First-principles data

formula & case & functional & remark & result \\
\hline
α-cristobalite SiO2(101) with 2.4 OSiMe3 and 2.4 OH per nm² & O atom (in Cl2OS; bonded to S, and to Si of the surface) of reacted SOCl2 (turned into CH3Cl2OS (with CH3 from the slab, on Si)), coverage 0.61 per nm² & PBEsol ΔSCF on r2SCAN+rVV10 geometries & not checked against measurements; one of several forms of this termination; other products may be lower & O 1s XPS chemical shift referenced to the O atom bonded to S in the free SOCl$_2$ molecule -2.59 eV \\
hexagonal La$_2$O$_3$ & V$_{\mathrm{O}}$-Ge$_{\mathrm{La}}$ associate, charge +1, on the O site with 4 La at 2.37 to 2.45 Å, atom: O with 5 La at 2.41 to 2.77 Å, 3.5 Å from the defect & r2SCAN ΔSCF & such values missed their lab check & ΔE$_B$(O 1s) relative to the same site in the perfect lattice -0.15 eV; O 1s core-level shift with respect to the site-averaged pristine bulk value -0.42 eV; initial-state O 1s binding-energy shift with respect to the corresponding site in the pristine crystal -0.22 eV; final-state term of the O 1s CLS (referenced to the equivalent site in the defect-free bulk) 0.07 eV \\